Calculated properties

vdW-DF2 run on VMo2TiS8 [#156], phosphorus atom occupying a sulfur lattice site (site 2 of 8), substitution level 1/24 finished: density of states N(E) averaged over approximately E_F ± 0.4 eV = 0.283 states/eV per atom, spin polarisation near the Fermi level = -5.84 %, net spin magnetisation per cell = 3.648 Bohr magnetons, largest single-site spin moment (m_max) = 0.929 Bohr magnetons
hybrid DFT (HSE06) run on CuIr2La2(100) surface [#71], slab thickness = 4.3 Å finished: calculated E_gap = 0.00 eV
DFT-PBEsol run on AmO2 [#225], neutral oxygen vacancy, supercell size: 24 atoms finished: net spin magnetisation per cell = 42 Bohr magnetons, largest single-site spin moment (m_max) = 4.909 Bohr magnetons
DFT (r2SCAN) run on Zn2Rh4Sc2B [#139] finished: bulk modulus K = 166 GPa
PET-OMat-S (machine-learned potential) run on Au8CdInSb6 [Immm] finished: G_Hill = 14.71 GPa, Young's modulus E in the Hill approximation = 41.21 GPa, highest phonon frequency at q = 0 for the cell used in the calculation = 125.1 1/cm, mixing energy relative to Au4InSb3 and Au4CdSb3 in the Cmmm structure = -0.501 meV per atom, ν_VRH = 0.401, polycrystalline longitudinal elastic wave velocity v_l = 2.832 km/s
DFT (LDA) run on Ti2IrPtCu2Al2 [P-4m2], neutral Pt vacancy, 32-atom cell, from the pure elements (remark: doubtful: it includes the strain energy of another functional's geometry) finished: defect formation enthalpy ΔH_f = 3.61 eV
SG4 run on Sc2Zn2Al [P4/mbm], (100) surface, 10.1 Å film (remark: doubtful: it includes the strain energy of another functional's geometry) finished: surface energy σ = 1.62 J m-2
r²SCANh run on TlNaCs2F6 [#225], silicon atom occupying a thallium lattice site, substitution level 1/4 (remark: doubtful: the k-mesh, or the interpolation on it, may be too coarse) finished: calculated largest E_g near the Fermi energy = 4.434 eV, net spin magnetisation per cell = 1 Bohr magnetons, largest single-site spin moment (m_max) = 0.085 Bohr magnetons
DFT (r2SCAN) run on ScPd2AgGa2 [P-3m1] finished: average volume per atom = 16.4 Å^3/atom
MACE-MPA-0 (machine-learned potential) run on SrS6 [C2/c] finished: G_Hill = 5.29 GPa, Young's modulus E in the Hill approximation = 13.94 GPa, highest phonon frequency at q = 0 for the cell used in the calculation = 417.9 1/cm, ν_VRH = 0.318, polycrystalline longitudinal elastic wave velocity v_l = 2.873 km/s, polycrystalline shear wave velocity = 1.485 km/s
GAM run on Cu5As2O10 [#2], neutral copper on the arsenic site, supercell size: 34 atoms (remark: doubtful: the moment doesn't fit the electron count, so bands are partly filled on this k-mesh) finished: net spin magnetisation per cell = 7.471 Bohr magnetons, largest single-site spin moment (m_max) = 0.548 Bohr magnetons
rMS-RPBEl run on CuBC4N4 [#215], zinc atom occupying a nitrogen lattice site, substitution level 1/16 (remark: doubtful) finished: calculated largest E_g near the Fermi energy = 1.123 eV